DFT-HSE06 gives Na_Ga in hexagonal gallium(III) nitride (charge 0, spin 1, about Cs symmetry, nucleus: Ga with 4 N at 1.93 to 1.94 Å, 1.94 Å from the atom with the most spin, mean of 2 alike, the higher in isotropic coupling's size of 2 such) (remark: the isotropic part lacks core polarization) a gallium-69 hyperfine parameter along the principal axis of weakest coupling of -51.0 MHz, a ⁶⁹Ga principal hyperfine coupling constant (second largest in magnitude) of -52.2 MHz and a ⁶⁹Ga principal hyperfine coupling constant (largest in magnitude) of -52.7 MHz.